DFT results

According to r²SCAN, AgCsAsCl₆ (C2, monoclinic) has a softest optical mode frequency at q = 0 (negative if unstable) of 23.62 1/cm.